{"compound": "free-standing Hf₀.₅Zr₀.₅O₂ slab (parent phase: tetragonal P42/nmc, orientation: (100), cation layers: 8)", "system": "Miller indices referred to a 3.6 × 3.6 × 5.2 Å cell, alternating Hf and Zr planes, 3 HF adsorbed per 37 Å² cell on each surface", "method": "one-shot HSE06 on r2SCAN+rVV10 orbitals and geometries", "remark": "not checked against measurements; it may have no barrier to the lower form; sensitive to the arrangement of H; only metastable; the k-mesh can miss a band edge", "ionization potential (IP) at the face with the higher vacuum level [eV]": 8.51, "IE (lower-E_vac face) [eV]": 8.00, "EA (higher-vacuum-level surface) [eV]": 2.89, "electron affinity (EA) on the lower-vacuum-level side [eV]": 2.38, "computed electronic band gap (counting any surface states) [eV]": 5.62}